First-principles data

[DFT (LDA)] BaCaSn2O6 (space group #225): electron effective mass = 0.16 electron masses
[DFT-PBEsol] Ni3Sb4 (space group #12): lattice constant a = 12.20 Å, lattice constant b = 4.003 Å, lattice constant c = 5.419 Å, density = 8.633 g/cm³, mean distance to the nearest neighbour = 2.579 Å, β of the conventional cell = 105.4 °
[DFT-PBEsol] Si3CGe2 (space group #119) (remark: doubtful): density of states within about 0.2 eV of the Fermi level = 0.089 states/eV per atom
[SevenNet-l3i5 (machine-learned potential)] HfZr2N3 (space group #139), neutral antisite Hf on the Zr sublattice (HfZr), 30-atom cell, chemical potentials of the pure elements: formation energy = -0.18 eV
[PET-OMat-S (machine-learned potential)] Nb5Se2S2 (space group #12): volume = 18.3 Å³ per atom
[SevenNet-0 (machine-learned potential)] Si4Ge3C (space group #156): formation energy = 0.23 eV per atom
[DFT-PBE] Al4AsP2Sb (space group #8): mean distance from As to its 4 nearest neighbours = 2.500 Å, mean distance from P to its 4 nearest neighbours = 2.411 Å
[HSEsol] (110)-oriented NaI surface (space group #225), d_slab = 6.8 Å: calculated smallest direct gap = 3.932 eV; vs observed: bulk NaI (Fm-3m): band gap = 5.9 eV (300 K, Tl-activated scintillator)